| crystal | symmetry | theory | excess of the least direct gap over the band gap by DD-r2SCANH [eV] |
|---|---|---|---|
| Y2GaSbO7 | Imma | DD-r²SCANH with spin-orbit coupling | 0.00 |
| 2H-ScCuO2 | P6_3/mmc, hexagonal | DD-r²SCANH with spin-orbit coupling | 0.06 |
| LaNaCs2Br6 | I4/m, tetragonal | DD-r²SCANH with spin-orbit coupling | 0.00 |
| ordered CsSn0.5Ge0.5Br3 | P2_1/m, monoclinic | DD-r²SCANH with spin-orbit coupling | 0.11 |
| Sb2(AsO4)(PO4) | P21/m | DD-r²SCANH with spin-orbit coupling | 0.10 |
| Zn2NH2F3 | P2_1/m, monoclinic | DD-r²SCANH with spin-orbit coupling | 0.02 |
| MoTe2 | R3m, rhombohedral | DD-r²SCANH with spin-orbit coupling | 0.55 |
| TlRbC4O4 | Cm, monoclinic | DD-r²SCANH with spin-orbit coupling | 0.36 |